Compound	Space group	Case	Theory	Remark	Result
amorphous InGaZnO4 (cooled at 3 K/ps)	-	O atom (bonded to 2 Ga and 1 Zn; 3.35 Å from the defect) at interstitial H (charge -1; as a hydroxyl; nearest metals Ga at 2.4 Å, In at 2.5 Å, Zn at 2.6 Å, In at 2.6 Å and Ga at 3.5 Å)	HSE06 on r2SCAN geometries	such values missed their lab check; a learned potential made the glass; metals trap two of the electrons, and in HSE06 such forms are almost never as stable as charge +1; includes a lasting rearrangement of the glass	¹⁷O quadrupolar coupling constant C_Q 4.15 MHz
SiO<sub>2</sub>(101) (α-cristobalite, single SiOH: 4.9 nm⁻²)	-	C atom (in a molecule with no bond to the surface; bonded to 3 H and C) of intact adsorbed MeCHO, coverage 0.61 per nm²	HSE06 ΔSCF on r2SCAN+rVV10 geometries	not checked against measurements; at best metastable, as a reacted form is lower	core-level C 1s binding-energy shift (relative to C bonded to 3 H and C in gaseous MeCHO) -0.03 eV
monoclinic HfO2	P21/c	F on O's site next to interstitial H, on the O site with 3 Hf neighbours at a mean 2.08 Å, net spin 0 μB at charge 0 and 1 μB at charge -1	DFT-r2SCAN	one charge is never the lowest (negative U); one charge would lose its carrier to a band; the host also self-traps holes; such values missed their lab check	luminescence band width at 0 K for capture of a hole by the defect with charge -1 0.53 eV